Calculated properties

Q: What does PBEsol give for a (1 1 0)-oriented AuInSn₂ surface (space group #123) (9.7 Å film) (remark: doubtful)?
A: The density of states within about 0.2 eV of the Fermi level is 0.454 states/eV per atom.